LuAl$_3$O$_6$ (lutetium aluminum oxide) (space group R3) / HSE06@PBE / theoretical min. direct gap: 7.229 eV
Ca6SnGeO2 (space group P4/mmm), P4/mmm order with 67% unlike pairs / DFT (PBEsol) / relative energy E$_{rel}$ (reference: Fm$\bar{3}$m ordering): -1.951 meV atom⁻¹
Cu$_2$InAlO$_4$ (copper indium aluminum oxide) (space group P$\bar{3}$m1) / vdW-DF-C09 / theoretical min. direct gap: 1.159 eV
B8 FeO (space group P6$_3$/mmc), +4.5% uniaxial deformation along [11$\bar{2}$0] / PET-OMat-S (machine-learned potential) (remark: doubtful: it relaxed to a cell whose proportions differ from the given one's by over 8%) / energy relative to the unstrained structure: 5.681 meV atom⁻¹ / uniaxial stress (tension positive): 6.591 GPa